How well do first-principles methods describe ThB12 (Fm-3m)?

Lattice constant a
- experiment: 7.612 Å (fcc)
- calculated, r2SCAN: 7.598 Å